Task: estimate the rMS-RPBEl result for MnFeAl in P4/nmm.
Answer: electronic DOS in a window of about ±0.2 eV centered on the Fermi energy 0.705 states/eV per atom, spin polarization P close to the Fermi level 4.21 % and maximum atom-resolved spin moment 2.114 μB

Q: What does PBEsol give for Hf2NSc in P6_3/mmc?
A: The electronic DOS in a window of about ±0.2 eV centered on the Fermi energy is 1.034 states/eV per atom, the shear modulus (VRH average) is 76.42 GPa, the Hill Young's modulus E_H is 190.8 GPa, the elastic tensor component C11 is 257.6 GPa, the elastic tensor component C12 is 77.06 GPa and the elastic tensor component C13 is 57.48 GPa.

Q: What does HSE06 give for Fr2CuAgTiTe4 in C222?
A: The theoretical direct gap E_g,dir is 2.149 eV.

Task: estimate the r2SCAN+rVV10 result for Cd4STe3 in R3m.
Answer: theoretical direct gap E_g,dir 0.615 eV

Q: What does HSE06 give for Ni2CuAl2 in P3m1?
A: The frequency of the lowest Γ-point optical mode (negative values denote imaginary frequencies) is 143.2 cm⁻¹.

Experimentally, ZnSnP2 (I-42d) has a band gap of 1.62 eV.
Q: What does optB86b-vdW give for chalcopyrite zinc tin phosphide?
A: The theoretical energy gap is 0.80 eV.

Q: What does HSE06 give for rock-salt indium monotelluride (under biaxial strain of +2.4% in the (111) plane, other dimensions fixed)?
A: The strain energy E_s is 10.59 meV/atom and the average in-plane stress (σ_xx + σ_yy)/2 (tensile > 0) is 2.194 GPa.

Q: What does PBEsol give for C3FLaLiO9Y in P3m1 (remark: doubtful: two programs disagree under PBEsol)?
A: The electron effective mass m* is 1.50 mₑ.

Q: What does r2SCAN give for PtRu in P4/mmm (+1.8% shear deformation between [100] and [001])?
A: The theoretical energy gap is 0.00 eV.

Q: What does GW (G₀W₀@PBEsol) give for hcp Al in P63/mmc (+1.6% uniaxial strain along [0001], other dimensions held)?
A: The ⟨v_F⟩ is 14.74 10⁵ m/s.

Task: estimate the HSE06 result for Mg2Pb3 in R-3m (remark: without LO-TO splitting).
Answer: highest phonon wavenumber at q = 0 (without LO–TO splitting) 215 cm⁻¹

Task: estimate the vdW-DF3-opt1 result for CN3Zr4 in Cmmm.
Answer: electronic DOS in a window of about ±0.2 eV centered on the Fermi energy 0.290 states/eV per atom

Task: estimate the HSE06 result for Cu2Ni3Y in P6/mmm (remark: without LO-TO splitting).
Answer: highest phonon wavenumber at q = 0 (without LO–TO splitting) 301 cm⁻¹

Q: What does WC give for NiTi3 in P4/mmm (remark: doubtful: it includes the strain energy of another functional's geometry)?
A: The E_form is -0.21 eV atom⁻¹.

Task: estimate the r2SCAN result for NbTaTe2 in P-62m.
Answer: electronic DOS in a window of about ±0.4 eV centered on the Fermi energy 0.655 states/eV per atom, highest Γ-point phonon frequency of the simulation cell 232.6 cm⁻¹ and mixing enthalpy with respect to P-6m2 NbTe and P-6m2 TaTe -5.095 meV/atom

Task: estimate the PBEsol+DMFT result for Co2LaSi2 in Fmmm.
Answer: largest local d moment surviving at long times in the paramagnet 0.192 μB, largest unscreened (instantaneous) d-shell local moment 1.396 μB and QP mass enhancement 1.279

Q: What does DD-r2SCANH give for Al2BGaP4 in Amm2?
A: The theoretical energy gap is 1.77 eV.

Q: What does AM05+SOC give for Hf2PtW in Fm-3m?
A: The electronic DOS in a window of about ±0.2 eV centered on the Fermi energy is 0.295 states/eV per atom.

Task: estimate the r2SCAN result for Cl6CsIn2Rb in Cm.
Answer: static k value 5.1

Task: estimate the HSEsol result for HgBe3STe3 in Amm2.
Answer: theoretical energy gap 1.44 eV

Q: What does r2SCAN give for Na2PtI2Br4 in P-1 (remark: doubtful: it includes the strain energy of another functional's geometry)?
A: The E_form is -1.07 eV atom⁻¹.

Task: estimate the HSE06 result for Al3CuIr4 in P4/mmm.
Answer: theoretical energy gap 0.00 eV

Task: estimate the PET-OMAD-S (machine-learned potential) result for Ge3Sn2 in R3m.
Answer: E_form 0.04 eV atom⁻¹

Q: What does WC give for Al4NbTa in F-43m (cell parameters taken from ZrNbAl4)?
A: The electronic DOS in a window of about ±0.2 eV centered on the Fermi energy is 0.708 states/eV per atom.